| formula | system | theory | remark | result |
|---|---|---|---|---|
| SiICH3 adsorbed on Si-terminated tetragonal WSi2(112) | - | rev-vdW-DF2 | this method missed its lab check | ΔEf [CH₄(g)/SiH₄(g)/HI(g)/H₂(g) reference] -1.52 eV |
| TaH3Cp adsorbed on N-terminated ε-TaN(10-11) | - | r2SCAN+rVV10//rev-vdW-DF2 | the same calculation in rev-vdW-DF2 missed its lab check | reaction energy of formation from solid tantalum, gaseous CH₄ and gaseous H₂ 1.97 eV |
| interstitial F in amorphous In-Ga-Zn-O with an In:Ga:Zn atomic ratio of 3:2:1 | at a site where it rests at charge -1 as a fluoride ion, with F bonded to In at 2.11 Å, Zn at 2.23 Å, In at 2.28 Å, Zn at 2.37 Å, Fermi level at the conduction band minimum, against ½F2 | DD-PBE0 | a learned potential made the glass; not checked against measurements; one site in one model | energy required to form the defect in charge state -1 -2.93 eV |
| CCHCHCCCH₂CH₂CO/Ir(211) adsorption system | - | r2SCAN+rVV10//rev-vdW-DF2 | the same calculation in rev-vdW-DF2 missed its lab check | formation energy w.r.t. CH₄(g) + H₂O(g) + H₂(g) 7.39 eV |
| NH₂ on CH₂CHCH₂-precovered Mo(110) (1.8 CH₂CHCH₂/nm²) | 1.12 nm² surface supercell | RPBE//rev-vdW-DF2 | the same calculation in rev-vdW-DF2 missed its lab check on clean surfaces | formation energy with NH₃(g) and H₂(g) as reference states -0.68 eV; weakening of adsorption relative to the clean surface (positive if weaker) 0.06 eV |
| F interstitial in amorphous Ga-Zn-O (Ga:Zn = 1:2) | site where it relaxes to a fluoride ion in the -1 charge state, d(F–Zn) = 2.04, 2.11, 2.15 Å, EF = EC, μ_F = ½E(F₂) | HSE06 (relaxed in HSE06) | a learned potential made the glass; not checked against measurements; one site in one model | energy required to form the defect in charge state -1 -3.56 eV |
| peroxide O-O bond arising from self-trapping of holes (net charge +2) in amorphous In-Ga-Zn-O with [In]:[Ga]:[Zn] = 2:1:1 | mean value for sites at the upper valence band edge, Fermi level at Ec, measured from the defect-free film | HISS | a learned potential made the glass; not checked against measurements, and a related check on crystals missed | energy required to form the defect in charge state +2 3.66 eV |
| WO₂(CH₃)Cl/W(110) adsorption system | - | optB88-vdW//rev-vdW-DF2 | the same calculation in rev-vdW-DF2 missed its lab check; some starts fell apart, so it may be short-lived | formation energy relative to W(s), CH₄(g), HCl(g), H₂O(g) and H₂(g) -3.66 eV |
| Rh(CH₃)Cl₂ on Al/Rh-terminated RhAl(110) | - | r2SCAN+rVV10//rev-vdW-DF2 | the same calculation in rev-vdW-DF2 missed its lab check | formation energy relative to Rh(s), CH₄(g), HCl(g) and H₂(g) -1.00 eV |
| CH₃CH₂CH₂CH/Ru(101̄5) adsorption system | - | optB88-vdW//rev-vdW-DF2 | the same calculation in rev-vdW-DF2 missed its lab check | formation energy with CH₄(g) and H₂(g) as reference states 1.98 eV |
| one added water molecule (whole or as two hydroxyls) in amorphous In-Zn oxide (In:Zn = 1:3) | at a site beside a void where it rests at charge 0 as two hydroxyls, with O bonded to Zn at 2.00 Å, Zn at 2.20 Å, In at 2.30 Å, and O bonded to Zn at 2.04 Å, Zn at 2.15 Å, Zn at 2.19 Å, Fermi level at the conduction band minimum, against water vapour | HISS | a learned potential made the glass; not checked against measurements, and a related check on crystals missed; without dispersion; one site in one model | energy required to form the defect in charge state 0 -1.04 eV |
| amorphous In-Ga-O (In:Ga = 3:1) containing one interstitial N₂ molecule | adjacent to a void, where the charge 0 state is an N₂ molecule with no metal bound to either N, Fermi energy at the conduction band edge, relative to gaseous N₂ | r2SCAN | a learned potential made the glass; not checked against measurements; without dispersion; one site in one model | energy required to form the defect in charge state 0 1.21 eV |